We ran r2SCAN+rVV10 on trigonal HfTi2Te6 (space group #162) and found that its calculated band gap is 0.00 eV.
We ran DD-PBE0 on orthorhombic BeZn3S2Se2 (space group #35) (-1% biaxial strain in the (001) plane) and found that its calculated band gap is 3.39 eV.